| formula | case | theory | remark | IR intensity per cell with the field normal to the surface [km/mol] |
|---|---|---|---|---|
| SiO2(101) (α-cristobalite, 4.9 single silanols/nm²) | band of the O-H stretch of hydrogen-bonded OH bonded to Si (one mode per cell) at the reacting site after the step O-SiMe3* + AlCl3 → O-AlCl2* + SiMe3Cl (earlier: SiMe3(NMe2) binds at O-H and loses NMe2 as HNMe2), 1.6 nm² supercell | rev-vdW-DF2 | not checked against measurements; the product may have lower forms | 150 |